Calculated properties

Calculations on InGaAl2N4 [P3m1] (+3% uniaxial strain along [0001], other dimensions held) with PBE yield a wavenumber of the lowest-lying optical phonon at the Brillouin zone centre (negative if imaginary) of 83.98 cm⁻¹. With LDA, we obtain for monoclinic ordered Ge$_{0.25}$Si$_{0.75}$ [C2/m, #12] a wavenumber of the lowest-lying optical phonon at the Brillouin zone centre (negative if imaginary) of 93.85 cm⁻¹. With PBE+D3(BJ), we obtain for Sb2S3 [R-3m] (+1.2% biaxial strain in the (0001) plane) a wavenumber of the lowest-lying optical phonon at the Brillouin zone centre (negative if imaginary) of 54.98 cm⁻¹. Calculations on monoclinic palladium diphosphide (PdP$_2$) [C2/c, #15] ((001) in-plane biaxial strain of +1.5%) with LDA yield a wavenumber of the lowest-lying optical phonon at the Brillouin zone centre (negative if imaginary) of 120.5 cm⁻¹. Calculations on monoclinic ScCu$_2$InO$_4$ [P2/m, #10] with PBE yield a wavenumber of the lowest-lying optical phonon at the Brillouin zone centre (negative if imaginary) of 44.87 cm⁻¹, a mean clamped-ion dielectric constant of 5.604 and a directionally averaged long-wavelength refractive index of 2.367. With PBEsol, we obtain for orthorhombic zirconium orthogermanate (ZrGeO$_4$) [Cmmm, #65] (at 3 GPa) a wavenumber of the lowest-lying optical phonon at the Brillouin zone centre (negative if imaginary) of 110.8 cm⁻¹ and a mean clamped-ion dielectric constant of 4.898. With PET-OMAD-S+D3(BJ) (machine-learned potential), we obtain for hexagonal NaCaP [P$\bar{6}$2m, #189] a wavenumber of the lowest-lying optical phonon at the Brillouin zone centre (negative if imaginary) of 142.7 cm⁻¹. Calculations on tetragonal ordered Mg$_{0.25}$Cd$_{0.25}$Zn$_{0.5}$O [P$\bar{4}$2m, #111] with SevenNet-0 (machine-learned potential) yield a wavenumber of the lowest-lying optical phonon at the Brillouin zone centre (negative if imaginary) of 105.9 cm⁻¹. Calculations on ω-columbium with GFN1-xTB (tight binding) yield a wavenumber of the lowest-lying optical phonon at the Brillouin zone centre (negative if imaginary) of -121.7 cm⁻¹. With PBEsol, we obtain for monoclinic ordered Ge$_{0.5}$Si$_{2.5}$N$_4$ [Pm, #6] ((100) in-plane biaxial strain of -1.2%) a wavenumber of the lowest-lying optical phonon at the Brillouin zone centre (negative if imaginary) of 149.5 cm⁻¹, a mean clamped-ion dielectric constant of 4.419 and a directionally averaged long-wavelength refractive index of 2.102. With PBE+D3(BJ), we obtain for rhombohedral PbSiAs$_2$ [R3m, #160] ((0001) in-plane biaxial strain of +1.5%) a wavenumber of the lowest-lying optical phonon at the Brillouin zone centre (negative if imaginary) of 42.92 cm⁻¹. Calculations on orthorhombic PtCo$_2$GaAl$_2$ [Cmmm, #65] with PET-OMat-S (machine-learned potential) yield a wavenumber of the lowest-lying optical phonon at the Brillouin zone centre (negative if imaginary) of 119.4 cm⁻¹. Calculations on tetragonal IrRhAl$_2$ [P4/mmm, #123] ((001) in-plane biaxial strain of +2%) with r2SCAN yield a wavenumber of the lowest-lying optical phonon at the Brillouin zone centre (negative if imaginary) of 121.4 cm⁻¹. Calculations on trigonal Si$_2$CGe [P3m1, #156] (uniaxially strained by -3.6% along [0001]) with PBEsol yield a wavenumber of the lowest-lying optical phonon at the Brillouin zone centre (negative if imaginary) of 79.57 cm⁻¹. With PBE, we obtain for LiScS2 [R-3m] (-3% biaxial strain in the (0001) plane, other dimensions held) a wavenumber of the lowest-lying optical phonon at the Brillouin zone centre (negative if imaginary) of 204.4 cm⁻¹. Calculations on rhombohedral ordered In$_{0.5}$AlGa$_{0.5}$S$_3$ [R3, #146] with MACE-MPA-0 (machine-learned potential) yield a wavenumber of the lowest-lying optical phonon at the Brillouin zone centre (negative if imaginary) of 87.66 cm⁻¹.